Crystal; Space group; Case; Theory; Volume [Å³ per atom]
GeSi2Sn; Cc, no. 9; under uniaxial strain of -1% in the [001] direction; PBEsol; 23.7